We ran r²SCAN+rVV10 on a Zr atom (in Cl2Zr; bonded to 2 Cl, and to 3 N of the surface) of reacted ZrCl4 (split into Cl2Zr (on N and Si) and 2 × Cl (on Si)) on bare (10-10) β-Si3N4 (surface coverage 0.76 nm⁻²) (remark: other products may be lower) and found that its shortest bond length Zr-Cl is 2.34 Å, its longest bond length Zr-Cl is 2.81 Å, its shortest bond length Zr-N (to the surface) is 2.01 Å, its longest bond length Zr-N (to the surface) is 2.43 Å and its height above the adsorbate-free surface's top heavy atom is 1.4 Å.